First-principles data

| Formula | Space group | Case | measured | Functional | Remark | Result |
|---|---|---|---|---|---|---|
| rhombohedral H2 Hf1 Te1 | R-3m, No. 166 | - | - | optB88-vdW | doubtful: the gap is so narrow that the bands may be crossed or inverted | calculated band gap E_g 0.1 eV |
| monoclinic Cs2 Mg2 S4 Sr1 | C2/m, No. 12 | - | - | r2SCAN meta-GGA | - | calculated band gap E_g 3.3 eV |
| VWTi2Si4 | Pmm2 | - | - | DFT (PBEsol) | - | Debye characteristic temperature from elastic data 390.7 K |
| orthorhombic Al2 Ir6 Zn3 Zr1 | Immm, No. 71 | +1.5% biaxial strain in the (100) plane | - | DFT (PBEsol) | - | average DOS within approximately ±0.4 eV of the Fermi level 0.250 states/eV per atom; strain energy E_s 7.877 meV per atom; average in-plane stress (tensile positive) 5.748 GPa |
| V3ZnCu | I4mm | - | - | DFT-LDA | - | E_form 0.0 eV atom⁻¹ |
| zinc blende MgSe | F-43m, No. 216 | - | band gap 4.0 eV (zincblende) | vdW-DF-C09 | - | calculated band gap E_g 2.7 eV |
| tetragonal Ag1 Al5 Nb1 Ti1 | P4/mmm, No. 123 | - | - | DFT (PBEsol) | - | average DOS within approximately ±0.2 eV of the Fermi level 0.772 states/eV per atom; VRH shear modulus G 64.87 GPa; isotropic Young's modulus in the Voigt–Reuss–Hill (VRH) scheme 165.0 GPa; elastic tensor component C11 188.2 GPa; elastic tensor component C12 120.0 GPa; elastic tensor component C13 69.20 GPa |
| ScAlN2 | I41/amd | -1.5% biaxial strain in the (110) plane | - | DFT (PBEsol) | without LO-TO splitting | top zone-centre optical mode 676 cm^-1 |
| monoclinic Al6 Y2 Zn1 | C2/m, No. 12 | - | - | HSE06 hybrid DFT | - | E_form -0.4 eV atom⁻¹ |
| monoclinic Nb1 O6 Sn1 Ta1 | Cm, No. 8 | -0.5% biaxial strain in the (001) plane | - | SevenNet-l3i5 (machine-learned potential) | - | average volume per atom 15 Å^3/atom |
| orthorhombic Cu1 Ir1 Ru1 Ti1 | Pmmm, No. 47 | - | - | PET-OMAD-S (machine-learned potential) | - | average volume per atom 13 Å^3/atom |
| orthorhombic O8 Pb1 Si2 Sn1 | Cmmm, No. 65 | - | - | HSE06 hybrid DFT | - | calculated band gap E_g 2.7 eV |